DFT results

## Li$_{2}$CdPb intermetallic in Fm$\bar{3}$m
PBEsol results
remark: doubtful
DOS within ~0.4 eV of E$_{F}$: 0.278 states/eV per atom